- (11-20) L11 NiCu surface, 8.7 Å film: r2SCAN (remark: doubtful: it includes the strain energy of another functional's geometry) surface formation energy 2.27 J/m2
- SrTiO3 (strontium titanium oxide) (#99): PBE a-axis lattice constant 3.933 Å, crystal density 4.946 g/cm^3, avg. NN distance r_NN 2.078 Å, mean bond length at the Sr site for 12-fold coordination 2.794 Å; vs measured: SrTiO3 (Pm-3m): density 5.13 g/cm³ (synthetic)